Calculated properties

When KMgScTe₃ (#11) is calculated with r²SCAN+rVV10, the quadrupole coupling size (Mg) is 3.23 MHz, the highest NQR line (Mg) is 0.914 MHz, the field gradient Vzz (Sc) is 1.30 ×10²¹ V/m², the field gradient's asymmetry (Sc) is 0.15, the quadrupole coupling size (Sc) is 6.91 MHz and the highest NQR line (Sc) is 1.48 MHz. We ran hybrid DFT (HSE06) on Sr2GdCu2GaO7 (Ima2) and found that its calculated least direct gap is 3.39 eV.